Simulation summary

Compound, Space group, Method, Ce spin moment [Bohr magnetons], Co spin moment [Bohr magnetons]
CeCo3B2, P6/mmm, BLYP, 0.00, 0.00